Computed values

compound	space group	system	method	remark	electron affinity χ [eV]	lab value
CdHgSTe	P3m1, no. 156	(11-20) surface, 8.7 Å slab	PBEsol	-	4.44	-
SnGeSb$_4$Se$_8$	Cm, no. 8	2D sheet, 1L	PBE+D3(BJ)	doubtful	4.72	-
PAsO$_4$	Pnma, no. 62	2D sheet, 2 layers thick	rev-vdW-DF2	-	4.89	-
Cs$_3$HBr$_2$	P-6m2, no. 187	(11-20) surface, 4.9 Å slab	PBE	-	1.19	-
SnGeO4	P-421m	(100) surface, 9.2 Å film	RPBE	-	6.07	-
ZrSiC$_2$	P6$_3$mc, no. 186	(10-10) surface, 8.5 Å slab	r²SCAN	-	2.78	-
GaInO$_3$	R-3, no. 148	(0001) surface, 9.4 Å slab	PBE+D3(BJ)	-	4.53	-
zinc-blende CdS	F-43m	(110) surface, 18.5 Å film	PBE	-	4.56	CdS (P63mc): electron affinity = 4.5 eV (n-type)
SnTiS$_4$	Imma, no. 74	(110) surface, 5.0 Å slab	HSE03	-	5.04	-
Cd$_2$SeTe	P3m1, no. 156	(11-20) surface, 8.9 Å slab	PBEsol	-	4.05	-
A-type Lu2O3	P-3m1	(0001) surface, 5.7 Å film	PBE+D3(BJ)	-	3.06	Lu2O3 (Ia-3): electron affinity = 2 eV
In5GaAs6	Cm	(010) surface, 6.5 Å film	PBE	-	4.29	-